DFT results

IrMn3Ag2 (Pm) (-2% biaxial strain in the (001) plane) was studied in r2SCAN, where its magnetic moment per atom equals 0.65 μB/atom.
Within MACE-MPA-0+D3(BJ) (machine-learned potential), trigonal Ga2MgO6Sn (P-3m1) is found to have a bulk modulus K of 58 GPa.